With transition-state theory on rev-vdW-DF2//r2SCAN+rVV10, we obtain for the reaction PH3 → PH2* + H* (with the H going to the surface's N, opening one of the surface's Si-N bonds) on a-Si3N4 with an areal density of 4.3 per nm² for NH2 and 4.3 per nm² for NH (10 Pa gas pressure, 1.16 nm² cell) (remark: this method missed its lab check on sticking probabilities; an unconfirmed saddle; its edge-sharing tetrahedra may be unusually reactive; one patch of a glass that a learned potential made; the saddle may be that of another motion; the slab has a lower form; with estimated vibrations) an Arrhenius parameter Ea for the rate constant from the adsorbed state at 250 °C of 1.02 eV, a log10 of the first-order rate constant for reaction of the adsorbed species, in s⁻¹, at 250 °C of 1.2, a log10(k_−1/s⁻¹) for the reverse step at 250 °C of 5.6 and a log10 of the site-normalised forward rate (s⁻¹) at 250 °C, reverse step neglected of -7.2.
With HSE06 on r2SCAN geometries, we obtain for Ge (Fd-3m) with Sn on 1.85% of the Ge sites (8.1×10²⁰ cm⁻³) (periodic array of neutral dopants, at the undoped r2SCAN lattice, no spin-orbit coupling, conduction band edge taken at L) (remark: not checked against measurements) a free carriers per dopant in the host bands of 0.00 and a theoretical E_LUMO − E_HOMO of the doped cell over the sampled k-points of 0.698 eV.
Calculations on one He atom in amorphous HfSiO4 (at one cell's bottleneck, in a ring of 3 Hf, 2 Si and 5 O atoms, centred 2.01 Å from the nearest atom of the undisturbed glass, closest contact He to O 2.28 Å) with r2SCAN+rVV10 (remark: not checked against measurements; a learned potential made the glass) yield an ETS − E_gas for permeation (TS: highest point of the easiest path through the glass, gas: free-gas reference state) of 0.47 eV, an energy barrier for diffusion along the easiest path through the glass (highest point minus lowest-energy site) of 0.50 eV and a permeation-barrier zero-point correction ΔE_ZPE of 0.05 eV.
Calculations on SiH3(NMe2) adsorbed on bare monoclinic HfO2(-111) (molecular adsorption, coverage 0.76 nm⁻²) with RPBE-D3//r2SCAN+rVV10 (remark: not checked against measurements) yield an E_slab+ads − E_slab − E_ads,free of -1.27 eV.
Calculations on the reaction O-H* + AlMe3 → O-AlMe2* + CH4 (AlMe3 = trimethylaluminium) at a full inhibitor layer of bis(dimethylamino)dimethylsilane (bound by SiMe2(NMe2)2 + H* → SiC4H12N* + C2H7N; 1.8 per nm²) on OH-terminated amorphous Al2O3 (7.2 OH nm⁻²) (10 Pa gas pressure, 1.11 nm² cell) with transition-state theory on r2SCAN+rVV10 (remark: not checked against measurements; one patch of a glass that a learned potential made; the slab has a lower form; with estimated vibrations) yield a log10 of the net turnover frequency in s⁻¹ at 150 °C, neglecting competing reactions of 0.2, a log10 of the net turnover frequency in s⁻¹ at 250 °C, neglecting competing reactions of 2.5 and a log10 of the net turnover frequency in s⁻¹ at 350 °C, neglecting competing reactions of 2.4.
With RPBE//rev-vdW-DF2, we obtain for the rearrangement of adsorbed Ta(NH2)Cl to adsorbed Ta(HCl)(NH) on the N-terminated (10-11) surface of ε-TaN (remark: this method puts whole depositions too far uphill) a surface reaction energy ΔE, each adsorbate in its own cell of 2.56 eV.
With r2SCAN with semicore states, we obtain for an O atom (bonded to 3 Ga at 1.90 to 2.00 Å) in Ga2O3 in the amorphous phase (pristine, quenched model 1) (remark: such values missed their lab check; a learned potential made the glass) a ¹⁷O quadrupolar coupling constant C_Q of 5.55 MHz.
Calculations on the gas-phase dissociative electron attachment e⁻ + WCl3(OH) → WCl2(OH) + Cl⁻ with CCSD(T)//ωB97X-D3(BJ) (remark: not checked against measurements) yield a reaction threshold energy from thermochemistry at 0 K of 0.15 eV.